Calculated properties

## orthorhombic ordered MgS0.25Se0.25Te0.5 (Aem2, #39)
PET-OMAD-S (machine-learned potential) results
cell volume per atom: 28.4 Å^3/atom

## tetragonal NbVO4 (I41md, #109)
hybrid DFT (HSE06) results
net magnetic moment μ: 0.33 μ_B/atom

## Heusler VFe2Al
MACE-MPA-0 (machine-learned potential) results
polycrystalline longitudinal sound velocity: 7.660 km s⁻¹
polycrystalline transverse sound velocity: 4.394 km s⁻¹
Debye temperature derived from elastic moduli: 639.6 K

## monoclinic Pt2PdNiGe4 (Pm, #6)
vdW-DF-cx results
electronic density of states near the Fermi level (within about 0.2 eV): 0.311 states/eV per atom

## W2VN3 (Immm)
MACE-MPA-0 (machine-learned potential) results
remark: not the ground state
cell volume per atom: 9.8 Å^3/atom

## cubic KBa4V3O12 (Im-3m, #229)
PBE+U results
net magnetic moment μ: 0.00 μ_B/atom

## MgZn5O6 (P31m), -2.25% biaxial strain in the (0001) plane
DFT (PBE) results
reciprocal of the direction-averaged inverse hole effective mass: 0.596 mₑ
strain energy Es: 8.552 meV atom⁻¹
avg. in-plane stress (+ = tension): -4.875 GPa

## trigonal ordered MoS1.5Te0.5 (P3m1, #156), uniaxial strain ∥ [11-20]: +1%, transverse dimensions constant
hybrid DFT (HSE06) results
computed electronic band gap: 0.47 eV

## rhombohedral GaAlO3 (R-3, #148), +1.6% equibiaxial strain in (0001), other strain components zero
DFT (PBE) results
strain energy Es: 7.948 meV atom⁻¹
avg. in-plane stress (+ = tension): 8.200 GPa

## WMoSi4 (P2), +1.5% biaxial strain in the (001) plane
PET-OMat-S (machine-learned potential) results
strain energy Es: 6.229 meV atom⁻¹
avg. in-plane stress (+ = tension): 4.693 GPa

## Zn2SSe (P3m1), +4.5% biaxial strain in the (0001) plane, other dimensions held
PET-OMat-S (machine-learned potential) results
strain energy Es: 36.82 meV atom⁻¹
avg. in-plane stress (+ = tension): 5.384 GPa

## trigonal ordered Mg0.25Hg0.375Zn0.375S (P3m1, #156)
PET-OMAD-S (machine-learned potential) results
bulk modulus B0: 62 GPa